DFT results

r2SCAN predicts that CsSn2(AsO4)3 (space group R-3c) has a volume of 15.5 Å³ per atom.

r²SCANh predicts that the titanium vanadium oxide Ti2VO4 (space group Fdd2) has a volume of 10.4 Å³ per atom.

r2SCAN gives Ba5OS4 (space group I4) a volume of 31.0 Å³ per atom.

r2SCAN gives SrCaPb6 (space group P4/mmm) a volume of 30.5 Å³ per atom.